Compound; Space group; Method; ΔEf [eV atom⁻¹]
BiPd2SnSr; P4/nmm; r²SCAN; -0.69